First-principles data

With r2SCAN, we obtain for a neutral P monovacancy in CaCo4P2 in P42/mnm (28-atom supercell) (remark: doubtful: the cells may be in different spin or electronic states, so their differences needn't come from the stated change) a density of states N(E) averaged over approximately EF ± 0.4 eV of 0.803 states/eV per atom and a total spin moment ms of the cell of 19.31 μB. With vdW-DF-cx, we obtain for a (100)-oriented film of Ca2Ni2Ge (thickness: approx. 9 Å, indexing: ordered cell, substitution: Ba for outermost Ca) an electron work function of 0.46 eV. With HISS, we obtain for V4MoMn5(1 1 0) surface in P4/mmm (8.1 Å thick film) a computed band gap of 0.00 eV. Calculations on neutral H at an interstitial site in WSTe in P-6m2 (24-atom supercell) with r2SCANh (remark: doubtful) yield a computed maximum bandgap in the neighbourhood of the Fermi energy of 0.685 eV, a total spin moment ms of the cell of 0.500 μB and a maximum site-projected spin moment of 0.102 μB. With PBEsol, we obtain for Na3WO3F3 in R3 a CBM effective mass of 2.43 m0. With PET-MAD-S 1.6 (machine-learned potential), we obtain for an As substitutional on Ge (site 1 of 3) in Si8C5Ge3 in Cm (1 out of 6) a substitution energy E_sub of -0.19 eV. With r2SCAN, we obtain for a Bi substitutional on Se in CuGa2AsSe2 in I-4m2 (1 out of 10) a substitution energy E_sub of 1.94 eV. Calculations on Au5In2 in C2/c with HSE06 yield a density of states N(E) averaged over approximately EF ± 0.4 eV of 0.240 states/eV per atom. With N12-SX, we obtain for LiLa2O3H(0 1 0) surface in Immm (7.5 Å thick film) (remark: doubtful: it includes the strain energy of another functional's geometry) a surface energy per unit area of 0.94 J/m². Calculations on an I substitutional on Te (site 1 of 3) in Ag2SnTe3 in Fdd2 (1 out of 12) with r2SCAN yield a substitution energy E_sub of 0.27 eV. With HISS, we obtain for Zr2PtGa2(1 0 0) surface in P4/mbm (9.7 Å thick film) an electron work function of 3.47 eV. Calculations on a Ni substitutional on Sb (3-fold site) in Sb4Te3 in R-3m (1 out of 16) with PBEsol yield a substitution energy E_sub of 1.06 eV. Calculations on ordered Cs1.5KLi0.5Bi in R-3m with HSE06 yield a C44 of 3.61 GPa, an isotropic Poisson ratio (VRH) of 0.269, a polycrystalline longitudinal elastic wave velocity vl of 2.128 km s⁻¹, a transverse acoustic velocity vT in polycrystalline form of 1.196 km s⁻¹ and a Debye temperature (elastic) of 111.8 K. With r2SCAN, we obtain for CoIn4 in R-3m a lattice constant a of 6.984 angstrom and a c-axis length of 8.632 angstrom. With r2SCAN, we obtain for the (100) surface of YNiSiN in P4/nmm (7.2 Å film) a surface energy per unit area of 1.83 J/m². Calculations on a neutral I vacancy in Cs3Au2I in P4/mmm (24-atom cell, from the pure elements) with MACE-MPA-0 (machine-learned potential) yield an E_form of 3.18 eV. With RS-DDH, we obtain for a neutral K vacancy (next to 6 I) in K5AuI4 in I4/mmm (30-atom cell) (remark: doubtful) a total spin moment ms of the cell of 0.500 μB and a maximum site-projected spin moment of 0.366 μB. With r2SCAN, we obtain for the (1 1 0) facet of LaTaO4 (lanthanum orthotantalate) in Cmc21 (11.4 Å thick film) a conduction band minimum below the vacuum level of 1.43 eV. With rVV10, we obtain for neutral antisite Se on the Te sublattice (site 2 of 2) in ordered PtSSe0.5Te0.5 in Cm (36-site supercell, all Δμ = 0 relative to the elemental phases) an E_form of -0.10 eV. With r2SCAN+D3(BJ)-ATM, we obtain for CdGa2HfO6(11-20) surface in P-3m1 (3.4 Å thick film) a conduction band minimum below the vacuum level of 3.90 eV. With r2SCAN, we obtain for CaMg2S3 in Immm a hole eff. mass (directional harmonic avg.) of 0.572 m0. With SevenNet-0 (machine-learned potential), we obtain for MgZn2SSe2(1 0 0) surface in I-4m2 (9.9 Å thick film) a surface energy per unit area of 0.41 J/m². With r2SCAN, we obtain for Mg6CuZn(1 0 0) surface in I4/mmm (6.6 Å thick film) a nearest-neighbor distance averaged over all atoms of 2.816 angstrom, a film thickness (nucleus to nucleus) of 4.649 angstrom and a shortest interatomic distance d_min of 2.602 angstrom. With PBEsol, we obtain for V4AlC2P(11-20) surface in P-6m2 (4.4 Å thick film) a surface energy per unit area of 2.94 J/m². With BEEF-vdW, we obtain for Mn6Sn2CN in C2/m (remark: doubtful: it includes the strain energy of another functional's geometry) a formation energy per atom of -0.01 eV per atom. Calculations on a Ta substitutional on W in MgWRh2 in P4/mmm (1 out of 8) with PBEsol yield a density of states N(E) averaged over approximately EF ± 0.4 eV of 0.580 states/eV per atom. With mBEEF, we obtain for a neutral Fe monovacancy (site 2 of 3) in Hf6Fe5Ni in Immm (24-site supercell, all Δμ = 0 relative to the elemental phases) (remark: doubtful: it includes the strain energy of another functional's geometry) an E_form of 1.25 eV. With r2SCAN, we obtain for ordered Al0.25Ga0.75BiS2 in P-1 (remark: doubtful: it includes the strain energy of another functional's geometry) an excess enthalpy over a mechanical mixture of C2/c AlBiS2 and C2/c GaBiS2 of 1.478 meV per atom. With r2SCAN+D3(BJ), we obtain for a Ca substitutional on La (4-fold site) in La3NbO7 in Cmcm (8.33% Ca substitution) a total spin moment ms of the cell of 1 μB and a maximum site-projected spin moment of 0.118 μB. With HSE06, we obtain for YScAlIn3Te6 in C2 a density of states N(E) averaged over approximately EF ± 0.4 eV of 0.155 states/eV per atom. With LDA, we obtain for a P substitutional on Te in In3SbTe2 (indium antimony telluride) in P-3m1 (1 out of 8) (remark: doubtful: it includes the strain energy of another functional's geometry) a substitution energy E_sub of 0.84 eV. Calculations on ordered Sr0.5Ca0.5Si2(1 0 0) surface in I-4m2 (10.8 Å thick film) with r2SCAN yield a nearest-neighbor distance averaged over all atoms of 2.574 angstrom, a film thickness (nucleus to nucleus) of 8.693 angstrom and a shortest interatomic distance d_min of 2.278 angstrom.